Computed values

## ScCu2Al in Fm-3m, (111) surface
r2SCAN results
E_surf: 1.68 J m⁻²